First-principles data

1. CH2NH(ads) → CH2(ads) + NH(ads) on Ru(0001): RPBE//rev-vdW-DF2 activation barrier from the adsorbed reactant 1.18 eV, energy of the transition state relative to the gas-phase reactant 0.13 eV
2. the reaction SiHCl* → SiH* + Cl* on Mo(321): r2SCAN+rVV10//rev-vdW-DF2 (remark: the same calculation in rev-vdW-DF2 missed its lab check) activation barrier from the adsorbed reactant 0.06 eV